First-principles data

At the r²SCAN+rVV10 level, HgSnCl6 (R-3) shows a D_calc of 4.47 g/cm³, an energy relative to the most stable decomposition products of 25 meV/atom and a cohesive energy of the solid of 2.54 eV per atom.

At the PBE level, tetragonal Cs₂LiPt₃Ga₄ (I4/mmm, no. 139) shows a D_calc of 6.32 g/cm³, an energy relative to the most stable decomposition products of 16 meV/atom, a cohesive energy of the solid of 3.50 eV per atom and a density of states at the Fermi level of 0.36 per eV per atom.